Calculated properties

r²SCAN run on orthorhombic TlFe2Se2 [Cmcm] finished: me* (DOS) = 5.5 m_0, 300 K effective density of conduction-band states NC = 3.2e+20 per cm³, E(next same-spin CB) − E(lowest CB) = 0.00 eV, effective mass (holes) = 1.9 m_0, density of states effective mass of holes = 6.8 m_0, NV (300 K) = 4.5e+20 per cm³